According to r2SCAN+rVV10, Cs2PoSe (Pnma, #62) has a nearest neighbours (Po–Se) of 2.96 Å and a nearest neighbours (Cs–Se) of 3.56 Å.

According to r2SCAN+SOC, KTl(HF2)2 (I422, #97) has a valence spin splitting of 0.00 meV, a conduction spin splitting of 36 meV and a conduction spin splitting coefficient α of 0.28 eV Å.